First-principles data

bare α-Al2O3 (0001) substrate, surface Al atom (bonded to 3 O, and to O of the adsorbate; 0.3 Å above the adsorbate-free surface's top heavy atom; one of 2 alike) beside intact adsorbed CoCp(CO)2, areal coverage of 0.73 per square nanometer
functional: HSE06 ΔSCF on r2SCAN+rVV10 geometries
remark: its lab check passed, but had no case like this; its calibration, in a metal, may not carry over
EB(Al 2p3/2) (adsorbate-free surface E_vac = 0, calibrated to one experimental line): 78.71 eV